trigonal Se (P3₁21, trigonal) | rVV10 (remark: without LO-TO splitting) | maximum zone-center phonon frequency (no LO-TO splitting): 193 cm⁻¹ [experiment: highest zone-centre phonon 237 cm⁻¹ (trigonal, A1 Raman)]
RuAl2 (Fddd), -0.75% uniaxial strain along [010] | DFT-PBEsol | strain-induced change in total energy: 0.798 meV per atom | tension-positive uniaxial stress: -2.394 GPa
LaPtAsO (P4/nmm) | MACE-MPA-0 (machine-learned potential) | ΔH_f: -1.90 eV per atom
Cs2RuBr2Cl4 (I4/mmm) | DFT (LDA) (remark: doubtful: it includes the strain energy of another functional's geometry) | ΔH_f: -1.39 eV per atom
CdZnSSe (P3m1) | DFT (LDA) | cell volume per atom: 22.6 Å^3/atom
CaTiPt₂Ge (I-4m2, tetragonal) | DFT-HSE06 | ΔH_f: -0.90 eV per atom
SnPtS₂Se₂ (C2/m, monoclinic) | PET-MAD-S 1.6+D3(BJ) (machine-learned potential) | wavenumber of the lowest-lying optical phonon at the Brillouin zone centre (negative if imaginary): 86.97 cm⁻¹
GaSF (R3m), at 4 GPa | DFT-r2SCAN | computed bandgap energy: 3.99 eV
ZrTiCu (Imma, orthorhombic) | DFT-HSE06 | average DOS within approximately ±0.2 eV of the Fermi level: 1.060 states/eV per atom
Cs₂ThBr₂Cl₃I (Fmm2, orthorhombic) | DFT-PBEsol | directionally averaged hole effective mass (harmonic mean): 0.950 m_e | highest phonon frequency at q = 0 for the cell used in the calculation: 280.6 cm⁻¹
CaCoS₂O₈ (C2/m, monoclinic) | DFT-HSE06 | wavenumber of the lowest-lying optical phonon at the Brillouin zone centre (negative if imaginary): 37.59 cm⁻¹
YPd4Ag (F-43m) | GAM | cell volume per atom: 18.8 Å^3/atom
YGaCO (P6₃mc, hexagonal) | WC | ΔH_f: -1.40 eV per atom
MoN₂ (P6₃/mmc, hexagonal), 20 GPa | mBEEF | cell volume per atom: 8.9 Å^3/atom
AgTlInAlF6 (F-43m) | LAK (remark: doubtful) | directionally averaged hole effective mass (harmonic mean): 1.854 m_e
Rh₃NiGa₂ (P-3m1, trigonal) | PET-OMat-S (machine-learned potential) | isotropic shear modulus μ (Hill approximation): 76.78 GPa | modulus of elasticity (Hill average): 203.6 GPa | C11: 320.7 GPa | C12: 150.5 GPa | C13: 118.5 GPa | C33: 340.4 GPa